Crystal & Symmetry & System & Theory & Remark & Result \\
\hline
surface-hydroxylated m-HfO$_{2}$($\bar{1}$11) (2.3 OH_t and 2.3 OH_br per nm²) & - & surface O atom (bonded to Hf, and to Ta of the adsorbate; 0.1 Å above the adsorbate-free surface's top heavy atom) beside reacted Ta(NMe2)5 (turned into C10H31N5Ta (with H from the slab, on Hf and O)), θ = 0.76 nm⁻² & r2SCAN+rVV10 & other products may be lower & bond length O-Hf 2.00 Å; bond length O-Ta (to the adsorbate) 1.93 Å \\
aqueous silicon–carbon bond hydrolysis facilitated by 1,2-diaminoethane in the Si(OSiH$_{3}$)$_{3}$–CH$_{3}$ cluster representing a low-κ organosilicate & - & 3 additional explicit H₂O, etchant at 1 mol L⁻¹, associative reaction path & ωB97M-V/C-PCM//B3LYP-D4 & this method missed its lab check & Gibbs energy of the reactant complex relative to the separated reactants (25 °C) 36.6 kJ/mol; Gibbs energy of the first transition state relative to the separated reactants (Si-O forms and H transfer, 25 °C) 76.6 kJ/mol; Gibbs energy of the intermediate relative to the separated reactants (adduct, 25 °C) 54.2 kJ/mol; Gibbs energy of the second transition state relative to the separated reactants (Si-C breaks and H transfer, 25 °C) 157.7 kJ/mol; Gibbs energy of the product complex relative to the separated reactants (25 °C) -72.9 kJ/mol \\
RhSi & Pnma & freestanding 0.58-nm-diameter nanowire oriented along the [010] direction, 6 atoms/cell, cell formula Rh$_{3}$Si$_{3}$, 300 K, I ∥ wire axis & PBEsol + non-self-consistent spin-orbit coupling on rescaled r2SCAN geometries & not checked against measurements & ballistic conductance 1.99 G₀; ballistic conductance per cross-sectional area 0.586 ×10¹⁵ S/m²; ratio to the bulk's ballistic conductance per area 1.56; ratio to the bulk's conductivity (at the same constant relaxation time) 1.02 \\
clean Cu(111) & - & C atom (bonded to 2 H, N and C) of intact adsorbed BuNH2, θ = 1.14 nm⁻² & r2SCAN on r2SCAN+rVV10 geometries & - & Bader charge of C (ground state) 0.33 e \\
OH-terminated amorphous Al$_{2}$O$_{3}$ (7.2 OH nm⁻²) & - & reaction O-H* + HfCp(OMe)3 → O-Hf(C5H5)(OMe)2* + MeOH (HfCp(OMe)3 = (cyclopentadienyl)trimethoxohafnium), 1.11 nm² supercell & rev-vdW-DF2//r2SCAN+rVV10 & not checked against measurements; one patch of a glass that a learned potential made; the slab has a lower form & reaction energy (from the separated reactants to the adsorbed products) -1.64 eV; reaction energy (from the separated reactants to the separated products) -1.23 eV; desorption energy of the gaseous product 0.41 eV \\
fluorinated anatase TiO2(101), with 5.2 terminal F and 5.2 bridging F per nm² & - & surface Ti atom (bonded to 2 F and 4 O; 1.7 Å below the surface's top heavy atom; one of 6 alike) & PBEsol ΔSCF on r2SCAN+rVV10 geometries & its lab check passed, but had no case like this; its calibration, in a metal, may not carry over; less sure, as electrons probably drifted into a level that the hole pulls down; functionals disagree widely; less sure for a transition metal in a compound & core-level Ti 2p3/2 binding energy (from the vacuum level, calibrated to one measured line) 465.13 eV \\
OH-terminated amorphous SiO$_{2}$ (4.1 OH nm⁻²) & - & reaction [C2HN3]H* + RuO4 → [C2HN3]ORuO2(OH)* at a full inhibitor layer of 1,2,4-triazole (bound by triazole + OH* → C2H2N3* + H2O; 3.4 per nm²), A = 1.45 nm², P = 10 Pa & transition-state theory on HSE06-D3(BJ)//r2SCAN+rVV10 & not checked against measurements; one patch of a glass that a learned potential made; the slab has a lower form; with estimated vibrations & log10 of the net rate per site in s⁻¹, ignoring competing reactions (150 °C) -7.4; log10 of the net rate per site in s⁻¹, ignoring competing reactions (250 °C) -5.9; log10 of the net rate per site in s⁻¹, ignoring competing reactions (350 °C) -4.9 \\
amorphous mixed oxide of indium, gallium and zinc in the atomic proportions 3:1:2 & - & In atom (bonded to 6 O at 2.05 to 2.36 Å), quenched structure 2, no defects & DFT-r2SCAN & such values missed their lab check, which had only other elements; a learned potential made the glass & quadrupole coupling C_Q of ¹¹⁵In -232 MHz; field-gradient asymmetry η 0.82 \\
amorphous mixed oxide of indium, gallium and zinc in the atomic proportions 2:3:1 & - & O atom (bonded to 1 In and 2 Ga; 2.62 Å from the defect) at interstitial H (charge -1; as H on metal; nearest metals Ga at 1.6 Å, Zn at 1.7 Å, Ga at 2.5 Å, Ga at 3.0 Å and In at 3.0 Å) & LAK on r2SCAN geometries & such values missed their lab check; a learned potential made the glass; usually not the lowest form at this charge; includes a lasting rearrangement of the glass & quadrupole coupling C_Q of ¹⁷O 3.35 MHz \\
thermal ALD of Ni2Si on Ni-terminated δ-Ni2Si(100) (axes b < a < c) from NiCp2, then Si2Cl6, then H2 & - & doses: 10 Pa for 2 s then 100 Pa for 10 s then 100 Pa for 10 s, with 5 s purges & a mean-field microkinetic model on rev-vdW-DF2 (worse than guessing on published processes) & this model missed its lab check; the model has no sink for the precursor's carbon, so any that stays limits growth; rests on which adsorbates are assumed to crowd each other; the precursor may go on decomposing, so the real window may end far lower; the film may be impure; a dose's limit may be the assumed depth at some temperatures & lowest temperature of the ALD window (scanned from 50 to 400 °C) 175 °C \\
SnCl$_{3}$ + CH$_{3}$Cl abstraction channel of the gas-phase SnCl$_{4}$ + CH$_{3}$ reaction & - & - & transition-state theory with Eckart tunneling on PW6B95-D3(BJ)//ωB97X-D3(BJ) & - & log10 of the rate constant in cm³ molecule⁻¹ s⁻¹ (100 °C, high-pressure limit) -16.4; log10 of the rate constant in cm³ molecule⁻¹ s⁻¹ (200 °C, high-pressure limit) -15.6; log10 of the rate constant in cm³ molecule⁻¹ s⁻¹ (300 °C, high-pressure limit) -15.0; log10 of the rate constant in cm³ molecule⁻¹ s⁻¹ (400 °C, high-pressure limit) -14.6 \\
ZnInGaO4 & R3m & B on Zn's site, ordered model, charge +1, no free-carrier scattering, averaged over directions & PBEsol (partly with r2SCAN force constants) + T-matrix and Boltzmann transport & the same calculation in r2SCAN missed its lab check on dopants that give free carriers; the defect's scattering is probably a little low; the real, disordered material conducts heat much less well & lattice thermal conductivity at 300 K (1e17 defects/cm³) 23.2 W/(m K); lattice thermal conductivity at 300 K (1e18 defects/cm³) 23.1 W/(m K); lattice thermal conductivity at 300 K (1e19 defects/cm³) 22.5 W/(m K); lattice thermal conductivity at 300 K (1e20 defects/cm³) 18.6 W/(m K); lattice thermal conductivity at 300 K (1e21 defects/cm³) 11.2 W/(m K) \\
the gas-phase dissociative ionization e⁻ + S(OH) → S⁺ + OH + 2 e⁻ & - & - & B2GP-PLYP-D3(BJ)//ωB97X-D3(BJ) & not checked against measurements & thermochemical threshold energy at 0 K 13.45 eV \\
bare RuAl(110) & - & Br atom (bonded to Si; one of 2 alike) of intact adsorbed SiBr4, coverage 1.00 per nm² & r2SCAN ΔSCF on r2SCAN+rVV10 geometries & not checked against measurements; at best metastable, as a reacted form is lower & initial-state part of the Br 3d5/2 shift (relative to Br bonded to Si in gaseous SiBr4, after adding the adsorbate-free surface's work function) 0.83 eV \\
a free-standing (111) film of 3 cation layers cut from polar orthorhombic (Pca21) Hf0.5Zr0.5O2 & - & polar axis c, Hf and Zr in alternate planes, with 4 H2O taken up on each face per 45 Å² cell & r2SCAN on r2SCAN+rVV10 geometries & not checked against measurements; some molecules are loosely bound and turn easily; sensitive to the arrangement of H & vacuum level at the polarization's positive face minus that at its negative face -2.38 eV \\
monoclinic ZrO2 & P21/c & Al on Zr's site next to a vacancy of O, charge -1, on the O site with 4 Zr at 2.15 to 2.27 Å, atom: Al with 5 O at 1.85 to 2.01 Å, part of the defect & r2SCAN ΔSCF & such values missed their lab check, which had only other elements & core-level Al 2p binding-energy shift (relative to Al on Zr's site at charge -1) -0.27 eV; initial-state part of the Al 2p shift (relative to Al on Zr's site at charge -1) -0.15 eV; final-state (screening) part of the Al 2p shift (relative to Al on Zr's site at charge -1) -0.12 eV \\
the reaction SiCl3OCH(CH3)2* → CH3CH(CH3)O* + SiCl3* on Si-terminated C49-TiSi2(021) (axes a < c < b) & - & - & r2SCAN+rVV10//rev-vdW-DF2 & not checked against measurements & reaction energy (each species adsorbed separately) -1.06 eV \\
Si-C bond breaking in the SiF$_{3}$-CH(SiH$_{3}$)$_{2}$ model cluster for SiC or SiCO (etch species: HF$_{2}$⁻, solvent: water) & - & 3 additional explicit H₂O, etchant at 1 mol L⁻¹, associative reaction path & ωB97M-V/SMD//B3LYP-D4 & this method missed its lab check & Gibbs energy barrier at 25 °C (largest rise from the reactants or any minimum reached first) 103.0 kJ/mol; log10 of the Eyring rate per bond in s⁻¹ (25 °C, 1 mol/L of etchant) -5.3; log10 of the second-order Eyring rate constant per bond in L mol⁻¹ s⁻¹ (25 °C, dilute limit) -3.4 \\
RhCl adsorbed on Rh(111) with an Cl precoverage of 3.0 nm⁻² & - & surface cell area 1.01 nm² & rev-vdW-DF2 & - & net Bader charge on the adsorbate -0.21 e; work function change on adsorption -0.08 eV; highest harmonic wavenumber of the adsorbate 241 cm-1 \\
clean GaN(10$\bar{1}$0) with one In atom substituted at the nearest same-type surface site not bonded to the reaction site & - & reaction NH3(g) → NH2* + H* (dissociative adsorption; NH2 goes to the Ga atom and H to the N atom) at two bonded surface atoms (bare Ga and bare N), 1.32 nm² surface cell & transition-state theory on ωB97M-V//r2SCAN+rVV10 & r2SCAN+rVV10 missed its lab check on barriers; the adsorbed state is at another site & log10 of the rate constant of crossing the barrier in s⁻¹ (from the adsorbed state, 700 °C) 8.7; log10 of the rate constant of crossing the barrier in s⁻¹ (from the adsorbed state, 900 °C) 9.5; log10 of the rate constant of crossing the barrier in s⁻¹ (from the adsorbed state, 1100 °C) 10.1 \\
hexagonal GaN & - & Ga vacancy neighboring F substituting for N, total spin moment of 2 μB in the +1 charge state and 1 μB in the 0 charge state & HISS & the spin is unsure; this method missed its lab check & transition level above valence band (+1/0) 1.55 eV; transition level below conduction band (+1/0) 2.51 eV \\
SnLiS$_{2}$ & R$\bar{3}$m & crystal structure from r2SCAN & LAK + Boltzmann transport with a constant mean free path & not checked against measurements; the lattice has imaginary phonons at 295 K in one or more functionals & transverse orbital magnetoresistance Δρ/ρ (averaged over three axes, with field times mean free path at 100 T nm) 0.25 %; transverse orbital magnetoresistance Δρ/ρ (averaged over three axes, with field times mean free path at 1000 T nm) 17 %; longitudinal orbital magnetoresistance Δρ/ρ (averaged over three axes, with field times mean free path at 100 T nm) 0.20 %; longitudinal orbital magnetoresistance Δρ/ρ (averaged over three axes, with field times mean free path at 1000 T nm) 13 % \\
gas-phase reaction [BaMe2]2 → 2 BaMe2 & - & - & CCSD(T)//PBE0-D3(BJ) & not checked against measurements & dissociation enthalpy at 298 K 208.6 kJ/mol \\
Hg$_{2}$Sr$_{3}$ & P4/mbm & crystal structure from r2SCAN & r2SCAN + Boltzmann transport with a constant mean free path & this method missed its lab check; a lower, magnetic state may exist; the mean Hall coefficient's sign depends on the scattering that is assumed; the bands' parts of the mean Hall coefficient nearly cancel, so unequal scattering could change even its sign & ordinary weak-field Hall coefficient at 295 K (negative if electron-like) (field along a) -3.99 ×10⁻¹⁰ m³/C; ordinary weak-field Hall coefficient at 295 K (negative if electron-like) (field along c) 2.80 ×10⁻¹⁰ m³/C; ordinary weak-field Hall coefficient at 295 K (negative if electron-like) (averaged over directions) -1.73 ×10⁻¹⁰ m³/C \\